Calculated properties

With rev-vdW-DF2, we obtain for the reaction 1/2 [RuCl2(CO)3]2(g) + 3 [Al(CH3)2Cl]2(g) → RuAl2(s) + 4 Al(CH3)Cl2(g) + 3 CO(g) + 8 CH3(g) (remark: this method missed its lab check, putting depositions too far uphill) an electronic reaction energy of 17.64 eV, a reaction free energy with each gas at 1 bar (200 °C) of 8.36 eV, a reaction free energy with each gas at 1 bar (300 °C) of 6.67 eV and a reaction free energy with each gas at 1 bar (400 °C) of 4.99 eV.
With GGA-PBEsol, we obtain for the band of the antisymmetric C-H stretch of CH3 bonded to Al (2 modes per cell) at the reacting site after the step AlMe2(OiPr) → AlMe(OiPr)* + Me* on adsorbate-free Ru(0001) (1.0 nm² cell) (remark: the product may have lower forms) a mean length of the stretching bonds of 1.104 Å.
With r²SCAN+rVV10, we obtain for the reaction HCl(g) → HCl(surface, split or whole) on initially bare hexagonal La2O3(0001) after adsorption of 0.8 HCl per nm² (1.20 nm² cell) (remark: not checked against measurements) a mean reaction energy (from zero up to this coverage) of -1.98 eV.
With RPBE, we obtain for B on N's site next to interstitial H in h-BN (P63/mmc) (at the measured lattice, charge 0, Cs symmetry) a bond length H-B (the shortest at the defect) of 1.240 Å.
Calculations on Ni at the coincidence boundary between Ru (0001) and TiN (001) (one solute atom per 1.01 nm², matched at 16:11 surface cells, rotated by 4.3°, TiN strained by 3.1% and -0.2%) with RPBE (remark: the same calculation in r2SCAN missed its lab check; an idealized interface, with no sites tried inside the TiN) yield a Rice-Wang change in the work of separation per solute atom (negative if embrittling) (solute on the TiN fracture surface) of 2.52 eV.
Calculations on gaseous BCl2(OSiMe3) (name: dichloro(trimethylsiloxy)borane) with binary-encounter-Bethe (BEB) theory on Hartree-Fock orbitals with an ωB97M-V threshold (remark: this method missed its lab check) yield a peak total electron-impact ionization cross section of 20.1 Å².
Calculations on gaseous ZnBr2 (name: zinc dibromide) with binary-encounter-Bethe (BEB) theory on G0W0 levels//ωB97X-D3(BJ) (remark: not checked against measurements) yield an electron energy at the peak of the ionization cross section of 66 eV.
Calculations on a (110)-oriented SrTiO3/SrHfO3 perovskite superlattice (1 and 3 cation planes in turn, stress-free, space group P21, pseudocubic axes a ≤ b) with LDA (remark: not checked against measurements) yield a lattice constant a of 3.990 Å, a lattice constant b of 3.990 Å, a lattice constant c of 4.017 Å, a volume per formula unit of 63.93 Å³, a mean bond angle at the anions that join octahedra of 158.0 degrees and a largest deviation of a cell angle from 90° of 0.2 degrees.
Calculations on the O atom (of those within 4 Å) whose 1s level changes most at an O vacancy (charge 0) in amorphous oxide with a metal composition of In:Ga:Zn = 1:1:4 with r²SCAN with a full core hole (remark: such values missed their lab check; a learned potential made the glass; some sites may ionize in a larger cell; some sites include a lasting rearrangement of the glass) yield a shift of the centroid of the O K-edge absorption (relative to the same atom without the defect, mean over 25 sites) of -0.07 eV, a shift of the centroid of the O K-edge absorption (relative to the same atom without the defect, lowest of 25 sites) of -0.46 eV, a shift of the centroid of the O K-edge absorption (relative to the same atom without the defect, highest of 25 sites) of 0.29 eV, a scatter (1σ) of the shift of the centroid of the O K-edge absorption (over 25 sites) of 0.19 eV, a shift of the centroid of the O K-edge absorption (relative to the same atom without the defect, mean over the 5 sites where it's bonded to 1 Ga and 3 Zn) of -0.03 eV and a shift of the centroid of the O K-edge absorption (relative to the same atom without the defect, mean over the 3 sites where it's bonded to 2 In and 2 Zn) of 0.05 eV.
Calculations on the band of the Si-H stretch of SiH bonded to two Si and Sn (one mode per cell) at the reacting site before the step H* + H* → H2(g) (at the two atoms of one dimer (Si-H and Sn-H)) on otherwise unpassivated Si(001)-2×1 surface (2.4 nm² cell) with GGA-PBEsol yield a harmonic wavenumber of 2095 cm-1.
Calculations on ZnO (P63mc, hexagonal) (wurtzite structure, in uniaxial strain normal to (11-20), lateral lattice held) with r²SCAN yield a lowest phonon frequency (over a small supercell's wavevectors without the translations, negative if imaginary, at 12% tensile strain) of 2.29 THz and a lowest phonon frequency (over a small supercell's wavevectors without the translations, negative if imaginary, at 18% tensile strain) of 1.99 THz.
With PBEsol on HSE06 geometries, we obtain for C on O's site next to Sn on Ga's site in beta-Ga2O3 (C2/m) (charge 0, spin 1/2, on the Ga site with 6 O at a mean 2.00 Å and the O site with 3 Ga at a mean 1.87 Å, about Cs symmetry, nucleus: O with 3 Ga at 1.84 to 1.97 Å, 2.95 Å from the atom with the most spin) (remark: this charge is never the stable one) an isotropic ¹⁷O hyperfine coupling a of -13.6 MHz, an axial ¹⁷O hyperfine coupling b (A∥ = a + 2b) of -5.82 MHz, a quadrupole coupling eQVzz/h of ¹⁷O of 6.37 MHz and a net spin on the atom (in its Voronoi cell) of 0.041 electrons.
Calculations on an O vacancy with added F near the HfO2/Si(001) interface (1.1 Å into the amorphous HfO2 from interface 1, the upper (001) face of Si against HfO2) with HISS (remark: one site in one model; shallow levels aren't counted; includes a wider rearrangement of the stack) yield a stable charge with the Fermi level at the VBM of Si of 1 e and a stable charge with the Fermi level at the CBM of Si of -1 e.
Calculations on the cleavage of the Si–O bond by aqueous F⁻ in the Si(OSiH3)F2-OSiH3 cluster model of SiO2 (6 further explicit waters, etchant at 1 mol/L, associative path) with LC-ωPBE-D3(BJ)/SMD//B3LYP-D4 (remark: this method missed its lab check; in ωB97M-V/SMD it lies below a neighboring minimum, so is no barrier from that side) yield a Gibbs energy of the first transition state relative to the separated reactants (Si-F forms, 25 °C) of 17.8 kJ/mol.
Calculations on the band of the Ge-O stretch of O bonded to Ge and Hf (mixed with the Hf-O stretch of O bonded to Ge and Hf; the lower in wavenumber of 2 such; one mode per cell) at the reacting site after the step O-H* + Hf(NMe2)4 → O-Hf(NMe2)3* + HNMe2 on dimerized Ge(100)-(2×1) slab with one Ge–OH and one Ge–H bond per dimer (all Ge–OH on the same side of the row) (1.3 nm² cell) with r²SCAN+rVV10 (remark: the product may have lower forms) yield a harmonic wavenumber of 335 cm-1 and a harmonic wavenumber with D in place of H of 333 cm-1.
With r²SCAN-D4/SMD//B3LYP-D4, we obtain for NH3-aided hydrolysis (aq) of Si-O in Si(OH)2-O, ring Si(OH)2O(SiH2O)2, strained SiO2 cluster model (3 further explicit waters, etchant at 1 mol/L, an alternative to the lowest path found, associative path) (remark: this method missed its lab check) a Gibbs energy barrier at 25 °C (largest rise from the reactants or any minimum reached first) of 47.3 kJ/mol.